{"compound": "SnGeSeTe", "space_group": "Pmn2_1, orthorhombic", "system": "ε_[100] = +1.5%, uniaxial", "method": "rev-vdW-DF2", "remark": "doubtful", "electron effective mass [electron masses]": 0.22}
{"compound": "ordered Zr0.75Ti0.25O2", "space_group": "P-43m, cubic", "method": "SevenNet-l3i5 (machine-learned potential)", "volume [Å³ per atom]": 11.3}